Calculated properties

Crystal & Space group & System & Functional & Result \\
\hline
quartz (silicon(IV) oxide) & P3₂21 & H-F pair (Hᵢ–Fᵢ), charge state 0, C1 symmetry & HSE06 at r2SCAN's lattice & H-O bond distance at the defect in the 72-site cell with one k-point 0.968 angstrom; H···O separation between the defect's hydrogen atom and the nearest acceptor it points towards in the 72-site cell with a single k-point 2.082 angstrom; F-Si bond distance at the defect in the 72-site cell with one k-point 1.614 angstrom \\
InGaZnO₄ (indium gallium zinc oxide) & P2/m & H-F pair (Hᵢ–Fᵢ), C1-symmetry configuration with q = 0, row-wise Ga–Zn order & RPBE at r2SCAN's lattice & H-O bond distance at the defect in the 84-site cell with one k-point 0.977 angstrom; H···F separation between the defect's hydrogen atom and the nearest acceptor it points towards in the 84-site cell with a single k-point 2.14 angstrom; F-Ga bond distance at the defect in the 84-site cell with one k-point 1.949 angstrom \\